Within r2SCAN, tetragonal V3B2 (space group P4/mbm) (at 300 K) is found to have a median mean free path of heat-carrying phonons of 270 nm, a median heat-carrier speed of 5.4 km/s and a thermal-conductivity-weighted median phonon lifetime of 48 ps.
trigonal YAl2Si2 (space group P-3m1) was studied in r2SCAN, where its Tc (μ* = 0.10) equals 0.00 K and its Tc (μ* = 0.16) equals 0.00 K.
tetragonal Zr2Cu2In (space group P42/mnm) was studied in r2SCAN, where its vibrational Helmholtz energy A_vib at 50 K equals 27 meV per atom, its vibrational Helmholtz energy A_vib at 100 K equals 24 meV per atom, its vibrational Helmholtz energy A_vib at 200 K equals 4 meV per atom, its vibrational Helmholtz energy A_vib at 298 K equals -28 meV per atom, its vibrational Helmholtz energy A_vib at 600 K equals -167 meV per atom and its vibrational Helmholtz energy A_vib at 1000 K equals -411 meV per atom.
Within r2SCAN, orthorhombic SrDy2O4 (space group Pnma) is found to have a cell volume per atom of 14.6 Å³/atom.